CrIr2, (001)-oriented film, about 8 Å thick ({0001} on the underlying hexagonal axes), with Pd for the outermost Ir by DFT-PBEsol => electron work function 5.0 eV
NiRhY4 (C2/c, #15), (110) facet, 12.4 Å film by DFT-HSE06 (remark: doubtful: it includes the strain energy of another functional's geometry) => surface energy 1.0 J m⁻²
MgRh3In2 (P4/mmm) by DFT-r2SCAN => a 3.180 Å, cell length c 9.449 Å, mass per unit volume 9.777 g cm⁻³, nearest-neighbor distance averaged over all atoms 2.736 Å, shortest interatomic distance 2.723 Å
LaH2Cl (R-3m), sheet, 2 layers by r2SCAN+D4 => energy of cleavage 0.2 J m⁻²
MnSi2V5 (P-4m2, #115), Ni substitutional on Si (Ni_Si), 1 in 8 by DFT-PBEsol => average DOS within approximately ±0.4 eV of the Fermi level 0.935 states/eV per atom
Mo2Nb2S7Se (P3m1, #156), Br substitutional on S (Br_S) (site 1 of 7), 1 in 21 by DFT (LDA) => average DOS within approximately ±0.4 eV of the Fermi level 0.349 states/eV per atom
Al2NbNiRu2 (Amm2, #38), (010) facet, 4.2 Å film by DFT (LDA) => electron work function 4.8 eV
LaAlGe (P63/mmc), neutral La vacancy (site 2 of 2), 48-atom cell by DFT-r2SCAN => average DOS within approximately ±0.4 eV of the Fermi level 0.298 states/eV per atom
InSbSe (Pm, #6), two-dimensional structure, 2 layers by HISS (remark: doubtful) => electron affinity χ 3.5 eV
Al2Cu2S3Se (C2, #5), Mn substitutional on Cu (Mn_Cu), 1 in 8 by DFT-r2SCAN (remark: doubtful: the moment doesn't fit the electron count, so bands are partly filled on this k-mesh) => total spin moment m_s of the cell 4.111 μB, maximum local spin moment 3.789 μB
W3MoS3Te5 (P1), Sb substituting for S (site 3 of 3), 1 in 6 by r2SCAN+rVV10+SOC (remark: doubtful: it includes the strain energy of another functional's geometry) => substitution energy E_sub 2.2 eV
potassium dithiomolybdate (K2MoO2S2) (C2/c, #15), (001) facet, 8.2 Å film by DFT-HSE06 => nearest-neighbor distance averaged over all atoms 2.161 Å, slab thickness between the outermost nuclei 7.492 Å, shortest interatomic distance 1.726 Å
CSi3 (Cmcm, #63), (001) facet, 5.0 Å film by DFT-r2SCAN => calculated band gap 0.0 eV
half-Heusler ZrNiGe (F-43m), (110) surface, 4.1 Å film by vdW-DF => valence band maximum below the vacuum level 3.7 eV
B2NP (R3m, #160), (11-20) facet, 7.3 Å film by DFT-HSE06 => electron affinity χ 4.4 eV
AgAlCd2O4 (I-42m, #121) by SG4 => average DOS within approximately ±0.2 eV of the Fermi level 0.189 states/eV per atom
gamma-BrH4N (P4/nmm, #129), two-dimensional structure, 2 layers by HSE06+D3 => energy of cleavage 0.3 J m⁻²
In3NiSn2Y3 (P-62m, #189) by DFT-HSE06 => average DOS within approximately ±0.2 eV of the Fermi level 0.407 states/eV per atom
PdRhSc2 (P4/mmm, #123), (110) facet, 4.5 Å film by r2SCAN+SOC => average DOS within approximately ±0.2 eV of the Fermi level 0.606 states/eV per atom
uranyl difluoride (UO2F2) (R-3m, #166), two-dimensional structure, 4 layers by CHGNet 0.3.0+D3(BJ) (machine-learned potential) => energy of cleavage 0.1 J m⁻²
Ca2IrGaO6 (C2/m), Ge substituting for Ga, 1 in 4 by DFT-PBEsol => average DOS within approximately ±0.4 eV of the Fermi level 0.477 states/eV per atom, spin polarization P close to the Fermi level -27.76 %, total spin moment m_s of the cell 5.8 μB, maximum local spin moment 0.665 μB
Co3Ni2 (R-3m, #166), (11-20) facet, 3.7 Å film by PBEsol+SOC => average DOS within approximately ±0.2 eV of the Fermi level 1.454 states/eV per atom, maximum local spin moment 1.875 μB, maximum absolute site-resolved orbital moment m_orb 0.106 μB
PbPdTh (F-43m, #216) by DFT-PBEsol => calculated widest DOS gap near the Fermi level E_F 0.254 eV, calculated electronic gap between occupied and empty levels 0.254 eV
AlFeNi4 (C2/m, #12), (100) facet, 3.8 Å film by DFT-HSE06 (remark: doubtful: it includes the strain energy of another functional's geometry) => surface energy 1.9 J m⁻²
Ag2Si2Y (I4/mmm, #139), Ca substitutional on Y (Ca_Y), 1 in 5 by DFT-HSE06 => average DOS within approximately ±0.4 eV of the Fermi level 0.193 states/eV per atom
CaF4Mg (C2/c, #15), neutral Ca vacancy (V_Ca), 24-atom cell, from the pure elements by MACE-MPA-0 (machine-learned potential) => ΔE_f 13.0 eV
Zn3SSe2 (Cm), neutral Se vacancy (site 4 of 4), 36-atom cell, from the pure elements by DFT-HSE06 => ΔE_f 3.7 eV
FeGaGe (Fddd, #70), (010) facet, 4.3 Å film by HSE12s (remark: doubtful: it includes the strain energy of another functional's geometry) => surface energy 0.6 J m⁻²
Co2FePt (P4/mmm, #123), Ni substitutional on Co (Ni_Co), 1 in 16 by DFT-r2SCAN => average DOS within approximately ±0.4 eV of the Fermi level 0.689 states/eV per atom, spin polarization P close to the Fermi level -64.93 %, total spin moment m_s of the cell 56.59 μB, maximum local spin moment 3.196 μB
InGa5P3As3 (Pmm2), neutral Ga vacancy (next to 3 As and 1 P), 24-atom cell, from the pure elements by DFT-r2SCAN (remark: doubtful) => ΔE_f 3.9 eV
Ga2Mg3PdY3 (P31m, #157), neutral antisite Pd on the Mg sublattice (Pd_Mg), 27-atom cell by optB88-vdW => average DOS within approximately ±0.4 eV of the Fermi level 0.779 states/eV per atom
S2Se2SnV (P2/m, #10), two-dimensional structure, 1 layer by vdW-DF-C09 => total magnetic moment per atom 0.1 Bohr magnetons per atom